DFT-r2SCAN run on CdNi4O8 [R-3m], (01-18) surface finished: ionization potential = 6.4 eV
DFT-r2SCAN run on CaPd₂Au₄ [I4/mmm] finished: volumetric mass density = 13.33 g cm⁻³, energy relative to competing phases = -12 meV/atom, cohesive energy = 3.88 eV per atom, N(EF) = 0.33 per eV per atom
DFT-r2SCAN run on CuAu-ordered Ga₀.₅Al₀.₅As [P-4m2] (remark: no self-trapped carrier was found) finished: self-trapping energy EST of a hole = 0.00 eV
DFT-r2SCAN run on Zr₃InN [Pm-3m], (100) surface, slab: large finished: E_ads(F) from r2SCAN = -2.417 eV
DFT-r2SCAN run on Nb₆PtCu [Pm-3], (221) surface finished: surface energy per unit area = 2.5 J m-2
DFT-r2SCAN run on BeCdSn₂P₄ [I-4] (remark: no self-trapped carrier was found) finished: self-trapping energy EST of a hole = 0.00 eV
DFT-r2SCAN run on Ag₂GaAlO₄ [P2/c] finished: mean atomic volume = 11 A^3/atom
DFT-r2SCAN run on double perovskite La₂NiRuO₆ finished: elongation of the equilibrium crystal shape = 1.04, flatness of the equilibrium crystal shape = 1.02, surface area fraction of the dominant form on the equilibrium crystal shape = 21 %, ⟨γ⟩_Wulff = 1.348 J m-2, formation energy E_f of 5 nm NPs = -2.384 eV per atom, sphericity of the equilibrium crystal shape = 0.96
DFT-r2SCAN run on CaAgBi₂ [I4/mmm] finished: mean atomic volume = 27 A^3/atom
DFT-r2SCAN run on TmFe₃Si₂ [P6/mmm] finished: bulk modulus = 145 GPa
DFT-r2SCAN run on ZnCN₂ [R-3m] finished: E_f = -0.1 eV per atom
DFT-r2SCAN run on SmZn2Ga2 [I4/mmm], (001) surface finished: r²SCAN adsorption energy E_ads of molecularly adsorbed CH₄ = -0.26 eV